DFT results

Crystal; Space group; Functional; Result
C14H8ClCuN5O4; Cc; r2SCAN+rVV10; μ_0M_s 0.033 T
BaSr15; P4/mmm; r²SCAN; "μ_0M_s 0.037 T; degree of spin polarisation at the Fermi energy -8 %"